First-principles data

## the gas-phase dissociative ionization e⁻ + MoCp2 → MoCp + Cp⁺ + 2 e⁻
B2GP-PLYP-D3(BJ)//ωB97X-D3(BJ) results
remark: not checked against measurements
thermochemical threshold E_th(0 K): 13.88 eV

## polar orthorhombic (Pca21) ZrO2 with Sc on 6.25% of the cation sites and compensating vacancies on 1.56% of the O sites, coherent with the (111) plane of the polar phase at -2% biaxial strain, in its own most stable orientation, one SQS supercell (Zr30Sc2O63)
r2SCAN results
remark: not checked against measurements
shortest axis of the pseudocubic unit cell: 5.042 Å
intermediate pseudo-cubic cell parameter: 5.076 Å
largest of the three pseudocubic cell lengths: 5.227 Å

## a-InZnO (In:Zn = 1:1), interstitial H (charge 0; as H on metal; nearest metals Zn at 1.7 Å, In at 2.2 Å, Zn at 2.3 Å, In at 2.6 Å and Zn at 2.9 Å)
r2SCAN results
remark: not checked against measurements; a learned potential made the glass; the structure isn't a minimum in HSE06; this form is never the stable one in HSE06
root-mean-square width of the entire electron spin resonance spectrum arising from indium, gallium and hydrogen hyperfine interactions: 22.5 mT
overall ESR hyperfine broadening from In, Ga and H nuclei (standard deviation σ, single dominant nucleus excluded): 15.6 mT
spin participation number divided by the number of atoms in the cell (N ≈ 160): 0.054

## Si(001)-(2×1)-H surface with SB steps (unrebonded), reaction SiCl2(g) + H* → SiHCl2* (insertion in a surface bond) at a surface Si atom at a step's edge, 4.73 nm² surface cell
transition-state theory on HSE06-D3(BJ)//r2SCAN+rVV10 results
remark: not checked against measurements
log10 r (r in s⁻¹ per free site), from the gas phase at 1 Torr and 400 °C: 1.6
log10 r (r in s⁻¹ per free site), from the gas phase at 1 Torr and 600 °C: 1.6
log10 r (r in s⁻¹ per free site), from the gas phase at 1 Torr and 800 °C: 1.5
log10 r (r in s⁻¹ per free site), from the gas phase at 1 Torr and 1000 °C: 1.6
base-10 logarithm of the rate constant (s⁻¹) at 400 °C, with the adsorbed state as the initial state: 8.1
base-10 logarithm of the rate constant (s⁻¹) at 600 °C, with the adsorbed state as the initial state: 9.0

## the reaction PF* → F* + P* on Al-terminated RuAl(100)
RPBE//rev-vdW-DF2 results
remark: not checked against measurements
reaction energy with each species adsorbed separately: -2.12 eV

## BPSG with an atomic ratio B:P:Si = 3:2:14 (modeled as Si28B6P4O75), one Ne atom, at rest in the deepest energy well of a single cell, centered 2.92 Å from the closest atom of the undisturbed matrix, with a closest contact of 2.93 Å between Ne and O
r2SCAN+rVV10 results
remark: the glass is a bond-switching model
rigid-host harmonic ω_max of the guest: 70 cm-1
rigid-host harmonic frequency ω of guest mode 2 (in descending order of frequency): 50 cm-1
harmonic vibrational frequency of the guest's 3rd highest mode with the glass atoms frozen: 40 cm-1

## bare (0001) face of cobalt, reaction MoO2Cl2 → MoO2Cl* + Cl* at a full inhibitor layer of ethanol (bound by EtOH → C2H5O* + ½ H2; 5.4 per nm²), less one molecule per cell,, supercell area 1.47 nm², p_gas = 10 Pa
transition-state theory on r2SCAN+rVV10 results
remark: not checked against measurements; a higher saddle may lie on the way; the reference layer relaxed to a lower form; with estimated vibrations
log10 of the forward rate per site in s⁻¹ at 400 °C, ignoring the reverse reaction: 4.2

## aqueous oxidation of the Si-Si bond of Si(OSiH3)2(SiH3)-SiH3 (a cluster model of silicon under its native oxide) by peracetic acid, stepwise oxidative pathway, 1 M etchant, 3 added explicit waters
LC-ωPBE-D3(BJ)/SMD//B3LYP-D4 results
remark: this method missed its lab check; the change with temperature is unreliable
log10 k (Eyring, per bond, k in s⁻¹, 80 °C, 1 M etchant): -4.7

## tantalum and nitrogen co-doped monoclinic Hf0.5Zr0.5O2 (P21/c) with cation-site and anion-site dopant fractions of 6.25% and 3.12% respectively, zero external stress, random alloy modelled by one Hf15Zr15Ta2O62N2 SQS
PBEsol results
remark: not checked against measurements
shortest axis of the pseudocubic unit cell: 5.107 Å
intermediate pseudo-cubic cell parameter: 5.179 Å
largest of the three pseudocubic cell lengths: 5.286 Å

## OH-terminated amorphous HfO2 (6.7 OH nm⁻²), bis(cyclopentadienyl)dimethylhafnium adsorbed on a full inhibitor layer of acetylacetone (enol) (bound by Hacac + OH* → C5H7O2* + H2O; 3.3 per nm²), 1.19 nm² supercell
transition-state theory on r2SCAN+rVV10 results
remark: not checked against measurements; one patch of a glass that a learned potential made; with estimated vibrations
Arrhenius parameter E_a of molecular desorption at 250 °C: 0.53 eV
log10 of the prefactor of molecular desorption in s⁻¹ at 250 °C: 17.8
log10 of the rate constant for non-dissociative desorption in s⁻¹ at 150 °C: 11.5
log10 of the rate constant for non-dissociative desorption in s⁻¹ at 250 °C: 12.7

## single F-for-O substitution in amorphous-phase In2O3, O site, d(In–O) = 2.07, 2.08, 2.14 Å in the defect-free cell, E_F = E_CBM, chemical potentials from ½F2 and ½O2
HISS results
remark: a learned potential made the glass; not checked against measurements; one site in one model
ΔE_f (charge +1): -1.65 eV

## InGaZnO4 (amorphous), O atom (bonded to 1 In and 2 Ga; 2.89 Å from the defect) at an O vacancy (charge +2; the missing O was bonded to 2 In and 1 Ga; nearest metals In at 2.3 Å, Ga at 2.9 Å, In at 3.0 Å, Ga at 3.7 Å and Ga at 3.8 Å)
r2SCAN results
remark: not checked against measurements; a learned potential made the glass; without the cell's charged background, about 0.2 eV higher per unit of positive charge; with the core hole its sign may differ
initial-state O 1s core-level binding energy shift relative to the O average in the defect-free film: 0.22 eV
initial-state oxygen 1s core-electron binding energy minus that of the same atom without the defect: 0.47 eV

## amorphous Al2O3 with 7.2 OH per nm², reaction [C2F3O2]* + MoO2Cl2 → Cl* + [C2F3O2]MoO2Cl* at a full inhibitor layer of CF3COOH (bound by CF3COOH + OH* → C2O2F3* + H2O; 3.6 per nm²), 1.11 nm² cell
rev-vdW-DF2//r2SCAN+rVV10 results
remark: not checked against measurements; one patch of a glass that a learned potential made; the slab has a lower form
transition-state energy relative to the separated reactants: 0.85 eV
energy barrier with respect to the adsorbed state: 1.34 eV

## O-covered TiN(111) (1 ML O in the sites the next N layer would occupy), 1/3 of the O carrying H, reaction O-H* + Ru(EtCp)2 → O-Ru(EtCp)* + EtCpH (Ru(EtCp)2 = bis(ethylcyclopentadienyl)ruthenium), supercell area 0.93 nm², p_gas = 10 Pa
transition-state theory on rev-vdW-DF2//r2SCAN+rVV10 results
remark: this method missed its lab check on sticking probabilities; a higher saddle may lie on the way; crowded by its periodic images; the path was followed in a higher electronic state; the saddle covers only part of the step
Arrhenius activation energy of the surface reaction starting from the adsorbed state at 250 °C: 2.14 eV
log10 of the surface reaction rate constant relative to the adsorbed state, k in s⁻¹, T = 250 °C: -7.6
log10 of the rate constant of the reverse reaction in s⁻¹ at 250 °C: 9.9
log10 of the probability of reaction per gas-surface collision at 250 °C: -15.5

## YAG (Al5Y3O12), Si_Y defect
DD-RSH-CAM results
remark: a charge may not be stable; the host's gap may be too wide; this method missed its lab check
(0/+1) donor level above the valence band: 5.84 eV
(0/+1) donor level below the conduction band: 2.25 eV
(−1/0) acceptor level above the valence band: 5.94 eV
(−1/0) acceptor level below the conduction band: 2.15 eV

## clean GaAs(110), reaction Bi (adatom) + As (top layer) → Bi (top layer) + As (adatom) (an adatom's exchange into the top layer), 1.35 nm² cell
r2SCAN+rVV10 results
net charge of the reacting Bi atom from Bader analysis of the transition state: 0.01 e
net charge of the reacting As atom from Bader analysis of the transition state: -0.44 e

## atomic I adlayer on Al/Sc-terminated Al3Sc(111), surface cell area 1.16 nm²
optB88-vdW//rev-vdW-DF2 results
remark: not checked against measurements
adlayer formation energy per adsorbate at 0.9/nm², with gas-phase I2 as the reference state: -1.96 eV
adlayer formation energy per adsorbate at 1.7/nm², with gas-phase I2 as the reference state: -1.96 eV
adlayer formation energy per adsorbate at 2.6/nm², with gas-phase I2 as the reference state: -1.94 eV
adlayer formation energy per adsorbate at 3.4/nm², with gas-phase I2 as the reference state: -1.92 eV
adlayer formation energy per adsorbate at 4.3/nm², with gas-phase I2 as the reference state: -1.86 eV
adlayer formation energy per adsorbate at 5.2/nm², with gas-phase I2 as the reference state: -1.81 eV

## Si-H cleavage by HF(aq) in Si(OH)F2-H, associative pathway, 3 additional explicit waters, etchant concentration 1 mol/L
PBE0-D3(BJ)/SMD//B3LYP-D4 results
remark: this method missed its lab check
Gibbs free energy of the reactant complex relative to the separated reactants at 25 °C: 15.2 kJ/mol
ΔG‡(TS1) vs. separated reactants (Si–F formation + H transfer, 25 °C): 31.5 kJ/mol
ΔG_IM relative to the sum of the isolated reactants (adduct intermediate, T = 25 °C): 14.7 kJ/mol
G(TS2) − G(separated reactants) for Si–H cleavage with 2 H transfers at 25 °C: 57.2 kJ/mol
ΔG of the product complex vs. separated reactants (25 °C): -57.5 kJ/mol

## gas-phase dissociative electron attachment e⁻ + nBuNH2 → nBu + NH2⁻, parent molecule: butylamine
B2GP-PLYP-D3(BJ)//ωB97X-D3(BJ) results
remark: not checked against measurements
thermochemical threshold E_th(0 K): 2.86 eV

## H adatom on clean rutile TiO2(110), at an adsorbate coverage of 0.87 per square nanometre
r2SCAN+rVV10 results
remark: a self-trapped state could be lower; the gap nearly closes, so it's sensitive to the cell and method
shortest adsorbate–surface H–O distance: 0.96 Å

## gas-phase reaction Al(CH3CH(CH2)CH3)2(CH3) → Al(CH3CH(CH2)CH3)2 + CH3
ωB97M-V//PBE0-D3(BJ) results
remark: not checked against measurements
enthalpy change for the reaction at 298 K: 358.1 kJ/mol

## non-crystalline In–Ga–Zn oxide with [In]:[Ga]:[Zn] = 2:1:1, In atom (bonded to 6 O; 3.89 Å from the defect) at interstitial H (charge -1; as a hydroxyl; nearest metals In at 2.5 Å, In at 2.7 Å, Zn at 2.8 Å, Zn at 2.8 Å and In at 2.9 Å)
r2SCAN results
remark: not checked against measurements; a learned potential made the glass; the structure isn't a minimum in HSE06; metals trap two of the electrons, and in HSE06 such forms are almost never as stable as charge +1; includes a lasting rearrangement of the glass; without the cell's charged background, about 0.2 eV higher per unit of positive charge; with the core hole its sign may differ
initial-state In 1s core-level binding energy shift relative to the In average in the defect-free film: -0.26 eV
initial-state indium 1s core-electron binding energy minus that of the same atom without the defect: 0.28 eV

## Si-H bond cleavage in Si(SiH3)(SnH3)(OH)-H (SiGeSn cluster model) by aqueous OH⁻, associative pathway, 3 additional explicit waters, etchant concentration 1 mol/L
PBE0-D3(BJ)/SMD//B3LYP-D4 results
remark: this method missed its lab check; the change with temperature is unreliable
log10 k (Eyring, per bond, k in s⁻¹, 80 °C, 1 M etchant): 3.6

## Ca2ZrO4 in the Ruddlesden-Popper structure, (001) film, in-plane strain ε_xx = ε_yy = -2%, space group Pbca, ideal RP cell frame with a ≤ b
LDA results
remark: the same calculation in PBEsol on the r2SCAN+rVV10 structure missed its lab check
ε_∞,aa: 4.24
ε_∞ along b: 4.24
high-frequency relative permittivity parallel to the c axis: 4.14

## CHCCHCHCC* → CCCHCHCC* + H* on Mo(110)
RPBE//rev-vdW-DF2 results
remark: not checked against measurements
reaction energy with each species adsorbed separately: 0.09 eV

## gas-phase dissociative ionization e⁻ + WPhF5 → WF5 + Ph⁺ + 2 e⁻
ωB97M-V//ωB97X-D3(BJ) results
remark: not checked against measurements
thermochemical threshold E_th(0 K): 10.46 eV

## aqueous Si–N cleavage in a silicon nitride cluster model (ring Si(OH)2NH(SiH2NH)2, site Si(OH)2-NH, etchant HF), associative pathway, 3 additional explicit waters, etchant concentration 1 mol/L
ωB97M-V/SMD//B3LYP-D4 results
remark: this method missed its lab check; ωB97M-V's Si-N barriers are far below those from measured etch rates
gas-phase electronic energy term in the Gibbs free energy barrier ΔG‡ at 25 °C: -14.5 kJ/mol
solvation contribution to the Gibbs free energy of activation (implicit solvent, 25 °C): -8.9 kJ/mol
ΔZPE‡ at 25 °C: 13.6 kJ/mol
ΔH_therm contribution to ΔG‡(25 °C): 0.2 kJ/mol
entropic barrier −TΔS‡ at 25 °C: 48.9 kJ/mol

## β-Si3N4 (P63/m, #176), Hf_Si defect, charge -1, spin 1/2, about Cs symmetry, nucleus: Hf with 5 N at 2.00 to 2.72 Å, part of the defect and with the most spin
PBEsol on HSE06 geometries results
remark: hardly checked against measurements for such a metal; the orbital term is left out, and may be large; the isotropic part lacks core polarization
¹⁷⁷Hf isotropic hyperfine parameter a_iso: 36.7 MHz
axial hyperfine constant b of hafnium-177 with A∥ = a + 2b: 14.5 MHz

## HCOOH adsorbed on hydroxylated hexagonal La2O3(0001) with 10.0 OH per nm², coverage 0.83 per nm², reacted: split into CHO2 (on La) and H (on O), 1 O-H bond opened
rev-vdW-DF2//r2SCAN+rVV10 results
remark: not checked against measurements; one of several forms of this termination; the surface is metastable, as it has a lower form; other products may be lower
energy of reactive adsorption from the gas phase, negative for exothermic adsorption: -1.68 eV

## decomposition of SiCl3F* into SiCl2F* and Cl* over the Mo/Si-terminated (110) facet of MoSi2 in its tetragonal phase
rev-vdW-DF2 results
remark: the saddle has no imaginary mode on a rigid slab; the barrier may be too low, as DFT didn't follow the whole path
r(Si···Cl) of the scissile bond in the transition structure: 3.65 Å
transition-state net Bader charge of the adsorbate: -1.16 e
ΔZPE‡ (forward): -0.01 eV

## a-GaZnO (Ga:Zn = 1:1), O atom (bonded to 1 Ga and 2 Zn; 3.05 Å from the defect) at an O vacancy holding one H (charge -1; as H on metal; the missing O was bonded to 2 Ga and 2 Zn; nearest metals Ga at 1.3 Å, Zn at 1.8 Å, Zn at 2.1 Å, Zn at 3.2 Å and Zn at 3.4 Å)
LAK on r2SCAN geometries results
remark: such values missed their lab check; a learned potential made the glass; metals trap two of the electrons, and in HSE06 such forms are almost never as stable as charge +1
¹⁷O NMR quadrupolar coupling parameter C_Q: 4.34 MHz

## one Ir-for-Si substitution 1.5 Å deep in CoSi2(111) with Si termination
r2SCAN+rVV10 on rescaled rev-vdW-DF2 geometries results
remark: the same calculation in rev-vdW-DF2 missed its lab check on pure metals; the thin clean slab is slightly more stable with its upper planes slid
Ir-for-Si substitution energy vs. solid iridium and silicon: 0.68 eV
energy of the impurity at this site relative to the same kind of site 6.1 Å deep (negative means more stable here): 0.26 eV